Simulation summary

## PbSnO3 [Pnma], at 6 GPa
PET-OMAD-S (machine-learned potential) results
enthalpy relative to the Fd-3m phase: -148.3 meV per atom